Simulation summary

Cu$_{3}$Hg$_{2}$Ga$_{3}$Ge$_{4}$Te$_{16}$ (space group P$\bar{4}$, #81) / DFT-HSE06 / calculated E$_{g}$^dir: 1.13 eV / crystallographic density D$_{x}$: 5.88 g/cm³ / formation energy with respect to competing phases: 23 meV per atom
LaAlTeO6 (space group P312) / DFT-HSE06 / calculated E$_{g}$^dir: 5.75 eV
HgSe (space group Pnma, #62) / DFT-HSE06 / calculated E$_{g}$^dir: 2.13 eV [measured: HgSe (F-43m): band gap 0.0 eV (zero-gap material)]
Se$_{6}$O$_{11}$F$_{2}$ (space group C2, #5) / DFT-HSE06 / calculated E$_{g}$^dir: 5.32 eV / calculated fundamental gap including spin–orbit effects: 5.16 eV
Ba3Dy2Ag2O5Te2 (space group Cmc21) / DFT-HSE06 (remark: 4f levels left out) / calculated E$_{g}$^dir: 2.64 eV
Sc2Se3 (space group Fddd) / DFT-HSE06 / calculated E$_{g}$^dir: 1.47 eV [measured: band gap 2.13 eV]
AlTe (space group R3m, #160) / DFT-HSE06 / calculated E$_{g}$^dir: 2.42 eV
Cd2SnGeP4 (space group I-4) / r2SCANh / calculated E$_{g}$^dir: 1.53 eV / calculated fundamental gap including spin–orbit effects: 1.53 eV / crystallographic density D$_{x}$: 4.71 g/cm³ / formation energy with respect to competing phases: 4 meV per atom